triclinic Tl₂MnSiS₄ (space group #2)
functional: r2SCAN+rVV10
net magnetic moment: 0.00 μB/atom

Magnéli phase tetratitanium heptoxide
functional: B3LYP
spin moment of Ti: 0.66 μB

tetragonal Ir₂PdZn₉ (space group #123)
functional: DFT (r2SCAN)
field gradient Vzz (Ir): -2.20 ×10²¹ V/m²
field gradient's asymmetry (Ir): 0.00
quadrupole coupling size (Ir): 43.4 MHz
highest NQR line (Ir): 21.7 MHz

tetragonal Zr₄MnFe₃ (space group #123)
functional: DFT (r2SCAN)
Curie Weiss temperature: 815 K

AuGa2 on InAlP2(110)
functional: DFT (r2SCAN)
interface energy: 0.57 J/m²

monoclinic Rb₂BaUTe₄ (space group #10)
functional: r2SCAN+rVV10
mean Bader charge (Rb): 0.78 e
mean Bader charge (Ba): 1.39 e
mean Bader charge (U): 1.83 e
mean Bader charge (Te): -1.20 e

Ce2Co15Al2 (space group R-3m)
functional: r2SCAN with spin–orbit coupling
orbital moments (spins along c, Al): -0.002 μB
orbital moments (spins along a, Al): -0.003 μB

Ti2Pd2Au2InAl (space group P-4m2)
functional: DFT (r2SCAN)
field gradient Vzz (Au): 3.40 ×10²¹ V/m²
field gradient's asymmetry (Au): 0.21

monoclinic CuAlSeS (space group #9)
functional: DFT (r2SCAN)
hole polaron mass: 0.94 m_e

monoclinic K₂ErBiSe₄ (space group #10)
functional: hybrid DFT (HSE06)
remark: 4f levels left out
calculated band gap with spin-orbit coupling: 1.95 eV
calculated least direct gap with spin-orbit coupling: 2.02 eV

MoFeCo6 (space group P4/mmm)
functional: r2SCAN with spin–orbit coupling
magnetic anisotropy constant: -0.032 MJ/m³
magnetic anisotropy energy: -0.0026 meV per magnetic atom

cubic Ge(110)/cubic GaP(110) interface
functional: r2SCAN+rVV10 with dielectric-dependent hybrid r2SCAN band edges
remark: this method missed its lab check
conduction offset (film less substrate): -0.52 eV
observed: the interface of Ge with GaP: conduction band offset = 0.77 eV (in size, (110) face, amorphous Ge on GaP(110), photoemission)